Calculated properties

Crystal	Space group	Case	Functional	Result
hexagonal NbMoS₄	No. 187	+2% equibiaxial strain in (0001)	PBE+D3(BJ)	lowest optical phonon at the zone centre (negative if imaginary) 27.48 cm⁻¹
monoclinic Sr₂Zr₂Ir₄Ga	No. 12	-	LDA (VWN)	density of states within about 0.2 eV of the Fermi level 0.589 states/eV per atom